DFT results

ZnSb(001) with a TiN(100) overlayer by r2SCAN+rVV10 -> shortest interfacial contact distance 2.06 Å, interfacial dipole energy -1.36 eV
Fm-3m Rh(100) on P-3m1 BaMg2As2(0001), fit 2 by r2SCAN+rVV10 with HSE06 band edges (remark: this method failed a lab check: a barrier's change between two metals on one substrate) -> n-type Schottky barrier height 0.0960 eV, p-type Schottky barrier height 1.48 eV